Compound & System & Method & Remark & Initial-state Se 3d binding-energy shift with respect to the Se_Si defect with charge 0 [eV] \\
\hline
diamond cubic Si & Se$_\text{Si}$–Ga$_\text{Si}$ center, charge +1, atom: Se with 3 Si at 2.46 to 2.47 Å and 1 Ga at 2.65 Å, part of the defect & r²SCAN ΔSCF & such values missed their lab check, which had only other elements; one k-point can split like atoms by about 0.3 eV & 0.61 \\